Simulation summary

| Crystal | Space group | System | Method | Remark | Result |
|---|---|---|---|---|---|
| Ta₄GeB (001) | P4/mcc, tetragonal | - | r²SCAN | - | vacuum work function 4.79 eV |
| paraelectric Sn₂P₂S₆ | - | - | r²SCAN | - | enthalpy of formation -0.41 eV per atom |
| Ti5VRh6 | Immm | - | r²SCAN, from the Fermi surface | - | average plasma frequency ωp 2.76 eV |
| Ni₆MnO₈ | Cmmm, orthorhombic | - | r²SCAN+U | - | maximum magnetic moment on an individual atom 2.71 Bohr magnetons; Js 0.24 T; E(lowest non-FM order) − E(FM) -76 meV per magnetic atom |
| Sc₂Te₃ | Fddd, orthorhombic | Cl interstitial | the study of a defect (r²SCAN+rVV10, against HSE06's band edges) | - | mid-gap defect formation energy in the most favourable chemical-potential limit 2.62 eV; formation energy of the interstitial with the Fermi level at midgap, referenced to the pure element 0.47 eV |
| AgHgS | C2/m, monoclinic | - | HSE | - | theoretical smallest direct gap 1.90 eV; theoretical energy gap including spin-orbit interaction 1.64 eV |
| Ni₁₆Sn₁₅MoO₄₈ | P1, triclinic | - | r²SCAN+U | - | theoretical density 6.68 g/cm3; formation energy with respect to competing phases 57 meV per atom |
| Zr₂Ti₂C₃ (101) | C2/m, monoclinic | - | r²SCAN | on (101), with the saddle 0.84 eV below the gas | H₂O dissociation barrier starting from the gas-phase molecule at the r2SCAN level 0.00 eV |